Crystal & Space group & Case & Functional & Remark & E_form [eV] \\
\hline
triclinic ZrPdZn11 & P-1, no. 2 & neutral Zn vacancy defect (next to 2 Pd and 8 Zn), 26 atoms per supercell, pure elements as reference & DFT-PBEsol & - & 1.04 \\
tetragonal CsMg4SbBi2 & P4/mmm, no. 123 & neutral Cs interstitial, 32 atoms per supercell, pure elements as reference & PET-OMat-S (machine-learned potential) & - & 2.63 \\
MgB2C2 & Pnnm & neutral C interstitial, 60-atom cell, from the pure elements & r2SCAN+rVV10 & - & 4.43 \\
tetragonal MnCo2Ge & P4/mmm, no. 123 & neutral antisite Co on the Ge sublattice, 32 atoms per supercell, pure elements as reference & DFT (r2SCAN) & - & 0.40 \\
monoclinic In2Al5P2As5 & Cm, no. 8 & neutral antisite P on the As sublattice (site 3 of 5), 42 atoms per supercell, pure elements as reference & DFT (LDA) & doubtful: it includes the strain energy of another functional's geometry & -0.12 \\
Y2Sc4InN7 & Imm2 & neutral N vacancy (site 1 of 7), 28-atom cell, from the pure elements & DFT (LDA) & doubtful: it includes the strain energy of another functional's geometry & 2.68 \\
orthorhombic La2RhGe & Amm2, no. 38 & neutral Rh vacancy defect, 24 atoms per supercell, pure elements as reference & r2SCAN+SOC & doubtful: it includes the strain energy of another functional's geometry & 1.36 \\
rhombohedral Pt3Pd5 & R-3m, no. 166 & neutral Pd vacancy defect (site 1 of 3), Pt-rich case, periodic cell with 32 atoms & SevenNet-0 (machine-learned potential) & - & 1.05 \\
monoclinic Ge3SiC & C2/m, no. 12 & neutral antisite C on the Si sublattice, 30 atoms per supercell, pure elements as reference & DFT-PBEsol & - & 0.87 \\
triclinic Nb2WMoSe8 & P1, no. 1 & neutral Se vacancy defect (site 5 of 8), 24 atoms per supercell, pure elements as reference & PET-OMAD-S (machine-learned potential) & doubtful: it includes the strain energy of another functional's geometry & 3.24 \\
monoclinic TeBr4 & C2/c, no. 15 & neutral Br vacancy defect (2-fold site), Te-rich case, periodic cell with 30 atoms & r2SCAN+D3(BJ) & - & 0.98 \\
tetragonal MnRhAsO & P4/nmm, no. 129 & neutral N interstitial defect, 32 atoms per supercell, pure elements as reference & DFT (LDA) & doubtful: it includes the strain energy of another functional's geometry & 0.84 \\